Calculated properties

[r2SCAN+rVV10] CsAgHg2Si2Te6 (space group P-1, #2): mean surface energy of the equilibrium morphology = 0.19 J/m², relative area of the most exposed facet family in the Wulff construction = 38 %, equilibrium morphology flatness = 1.31, particle elongation (Gibbs–Wulff construction) = 1.71, equilibrium crystal shape (ECS) sphericity Ψ = 0.82, ΔE_f (5 nm particle) = -0.231 eV per atom
[r2SCAN+rVV10] Cs3TaO4 (space group P213, #198): mean surface energy of the equilibrium morphology = 0.33 J/m², equilibrium morphology flatness = 1, particle elongation (Gibbs–Wulff construction) = 1, ΔE_f (5 nm particle) = -2.401 eV per atom
[r2SCAN+rVV10] ordered Hg0.8Cd0.2Te (space group P21, #4): mean surface energy of the equilibrium morphology = 0.14 J/m², relative area of the most exposed facet family in the Wulff construction = 52 %, equilibrium morphology flatness = 1.95
[r2SCAN+rVV10] LiLaTe2 (space group R-3m, #166): mean surface energy of the equilibrium morphology = 0.41 J/m², equilibrium morphology flatness = 1.71, particle elongation (Gibbs–Wulff construction) = 1, equilibrium crystal shape (ECS) sphericity Ψ = 0.84, ΔE_f (5 nm particle) = -1.472 eV per atom
[r2SCAN meta-GGA] Zr5Ge3 (space group P63/mcm, #193): mean surface energy of the equilibrium morphology = 1.84 J/m², relative area of the most exposed facet family in the Wulff construction = 38 %, equilibrium morphology flatness = 1.11, particle elongation (Gibbs–Wulff construction) = 1, equilibrium crystal shape (ECS) sphericity Ψ = 0.96, ΔE_f (5 nm particle) = -0.588 eV per atom
[r2SCAN+rVV10] NdSbTe (space group P4/nmm, #129): mean surface energy of the equilibrium morphology = 0.65 J/m², relative area of the most exposed facet family in the Wulff construction = 48 %, equilibrium morphology flatness = 1.43, particle elongation (Gibbs–Wulff construction) = 1, equilibrium crystal shape (ECS) sphericity Ψ = 0.89, ΔE_f (5 nm particle) = -1.243 eV per atom
[r2SCAN+rVV10] Cs2Li5Bi2 (space group P-3m1, #164) (remark: with most of the surface rearranged): mean surface energy of the equilibrium morphology = 0.22 J/m², relative area of the most exposed facet family in the Wulff construction = 40 %, equilibrium morphology flatness = 1.46, particle elongation (Gibbs–Wulff construction) = 1, equilibrium crystal shape (ECS) sphericity Ψ = 0.86, ΔE_f (5 nm particle) = -0.441 eV per atom
[r2SCAN meta-GGA] CrB2 (chromium diboride) (space group P63/mmc, #194) (remark: with most of the surface rearranged): mean surface energy of the equilibrium morphology = 2.66 J/m², equilibrium morphology flatness = 1, particle elongation (Gibbs–Wulff construction) = 1.2, equilibrium crystal shape (ECS) sphericity Ψ = 0.94, ΔE_f (5 nm particle) = -0.176 eV per atom
[r2SCAN+U] CsRb3Mg2V2F12 (space group P63/mmc, #194): mean surface energy of the equilibrium morphology = 0.40 J/m², relative area of the most exposed facet family in the Wulff construction = 67 %, equilibrium morphology flatness = 1, particle elongation (Gibbs–Wulff construction) = 2.63, equilibrium crystal shape (ECS) sphericity Ψ = 0.84, ΔE_f (5 nm particle) = -3.208 eV per atom
[r2SCAN+rVV10] Ba5Ag6C32 (space group P2/m): mean surface energy of the equilibrium morphology = 0.77 J/m², relative area of the most exposed facet family in the Wulff construction = 69 %, equilibrium morphology flatness = 5.48, particle elongation (Gibbs–Wulff construction) = 1.04, equilibrium crystal shape (ECS) sphericity Ψ = 0.60, ΔE_f (5 nm particle) = 0.056 eV per atom
[r2SCAN+rVV10] TaWTe4 (space group Pmn21, #31): mean surface energy of the equilibrium morphology = 0.43 J/m², relative area of the most exposed facet family in the Wulff construction = 57 %, equilibrium morphology flatness = 2.78, particle elongation (Gibbs–Wulff construction) = 1.11, equilibrium crystal shape (ECS) sphericity Ψ = 0.76, ΔE_f (5 nm particle) = -0.153 eV per atom
[r2SCAN+rVV10] Cs2Mg2S3 (space group C2/m, #12): mean surface energy of the equilibrium morphology = 0.38 J/m², relative area of the most exposed facet family in the Wulff construction = 35 %, equilibrium morphology flatness = 1.59, particle elongation (Gibbs–Wulff construction) = 1.42, equilibrium crystal shape (ECS) sphericity Ψ = 0.85, ΔE_f (5 nm particle) = -1.489 eV per atom